First-principles data

[HSE06 hybrid DFT] WCo4Rh4 (Cm), +2% biaxial strain in the (100) plane (remark: doubtful: the run may have ended in a false, metastable or unconverged electronic or spin state): electronic density of states near the Fermi level (within about 0.2 eV) = 0.462 states/eV per atom, spin polarization near EF = -37.29 %, largest local magnetic moment (spin contribution) = 2.252 μ_B
[DFT-LDA] MnFe2PtNi4 (P4/mmm): net magnetic moment μ = 1.18 μ_B/atom